Computed values

Calculations on NiAs-type NbS [P63/mmc] with r2SCAN yield a lowest optical phonon at the zone centre (negative if imaginary) of 146.3 cm⁻¹.